Calculated properties

Within a dielectric-dependent hybrid+SOC, a SrZrO3/BaxPb1−xSnO3 (x = 0.5) heterostructure, coherently strained to (001)-oriented SrZrO3 (remark: this method failed a lab check: barrier for electrons) is found to have a ΔEc (Ba0.5Pb0.5SnO3 relative to SrZrO3) of -2.542 eV.